the gas-phase reaction Ge(OiPr)4 → Ge(OH)(OiPr)3 + propene was studied in transition-state theory on PBE0-D3(BJ) (remark: not checked against measurements), where its log10 k_uni (s⁻¹) in the high-pressure limit at 200 °C equals -12.3, its log10 k_uni (s⁻¹) in the high-pressure limit at 300 °C equals -7.7 and its log10 k_uni (s⁻¹) in the high-pressure limit at 400 °C equals -4.4.

Within transition-state theory on CCSD(T)//PBE0-D3(BJ), the gas-phase reaction GaCl2(OMe) → GaHCl2 + HCHO (remark: not checked against measurements) is found to have a log10 k_uni (s⁻¹) in the high-pressure limit at 200 °C of -5.7, a log10 k_uni (s⁻¹) in the high-pressure limit at 300 °C of -2.5 and a log10 k_uni (s⁻¹) in the high-pressure limit at 400 °C of -0.1.

the gas-phase reaction Lu(NMe2)3 → LuH(NMe2)2 + MeN=CH2 was studied in transition-state theory on ωB97M(2)//PBE0-D3(BJ) (remark: not checked against measurements; the saddle lies below the separated products), where its log10 k_uni (s⁻¹) in the high-pressure limit at 200 °C equals -1.3, its log10 k_uni (s⁻¹) in the high-pressure limit at 300 °C equals 2.3 and its log10 k_uni (s⁻¹) in the high-pressure limit at 400 °C equals 4.8.

Within transition-state theory on PBE0-D3(BJ), the gas-phase reaction SiCl3(OtBu) → SiCl3(OH) + Me2C=CH2 (remark: not checked against measurements) is found to have a log10 k_uni (s⁻¹) in the high-pressure limit at 200 °C of -6.6, a log10 k_uni (s⁻¹) in the high-pressure limit at 300 °C of -3.0 and a log10 k_uni (s⁻¹) in the high-pressure limit at 400 °C of -0.5.